Simulation summary

1. Cu substituting for Ni at the coincidence interface of NiAl(110) with Ta-terminated WC-type TaN(0001), substituting on the most compressed Ni site, one solute atom per 1.51 nm², matched at 13:20 surface cells, rotated by 16.1°, TaN strained by 1.5% and -0.6%: DFT (r2SCAN) (remark: not checked against measurements; an idealized interface, with no sites tried inside the TaN) segregation energy E_seg (zero: solute substituting in bulk NiAl, negative: bound) 0.11 eV
2. tungsten atom replacing nickel at the Σ3 [1-10](112) symmetric tilt grain boundary in NiAl of CsCl type, substitutional at the most open Ni site, one solute per 0.80 nm²: DFT (r2SCAN) (remark: not checked against measurements) segregation energy E_seg (zero: solute substituting in bulk NiAl, negative: bound) -0.47 eV
3. substitutional W on Al sites at the NiAl(110)/O-terminated α-quartz SiO2(0001) coincidence interface, substituting for Al 1.2 Å from the interface plane, one solute atom per 1.74 nm², matched at 15:8 surface cells, rotated by 30°, SiO2 strained by 2.9% and 0.8%: DFT (r2SCAN) (remark: not checked against measurements; an idealized interface, with no sites tried inside the SiO2; the partner has distorted) segregation energy E_seg (zero: solute substituting in bulk NiAl, negative: bound) -0.45 eV
4. Cu incorporated on an interfacial Ni lattice site in a commensurate NiAl(110)/Ru(0001) heterostructure, substitutional Ni site, distance to interface 1.3 Å, area per solute atom 0.93 nm², surface unit cell ratio 8:15, rotation angle 30°, Ru strain -0.2% and -2.2%: DFT (r2SCAN) (remark: not checked against measurements; an idealized interface, with no sites tried inside the Ru) segregation energy E_seg (zero: solute substituting in bulk NiAl, negative: bound) -0.31 eV